DFT results

monoclinic Ge₂Hf₃SiN₈ (space group Pm, No. 6) | GGA-PBE (remark: doubtful: it includes the strain energy of another functional's geometry) | mixing energy relative to GeSi₂N₄ and GeHf₂N₄ in the Pm structure: 33.20 meV per atom